First-principles data

We ran rVV10 on GeSb₂SeTe₃ (R3m) (-1.5% (0001) biaxial strain, out-of-plane dimension fixed) and found that its E_strained − E_unstrained is 4.433 meV per atom and its average in-plane stress (tensile positive) is -1.560 GPa.
We ran PET-OMat-S (machine-learned potential) on NaFeAs (P4/nmm) (-3% biaxial strain in the (001) plane) and found that its E_strained − E_unstrained is 7.160 meV per atom and its average in-plane stress (tensile positive) is -1.826 GPa.